Computed values

gas-phase reaction W(OMe)6 + H2O → W(OH)(OMe)5 + MeOH
functional: transition-state theory on PBE0-D3(BJ)
remark: not checked against measurements; the barrier from the reactants' complex may be much higher
decadic logarithm of the rate per molecule (s⁻¹) at T = 200 °C with 100 Pa of the co-reactant: -5.9
decadic logarithm of the rate per molecule (s⁻¹) at T = 300 °C with 100 Pa of the co-reactant: -4.7
decadic logarithm of the rate per molecule (s⁻¹) at T = 400 °C with 100 Pa of the co-reactant: -3.7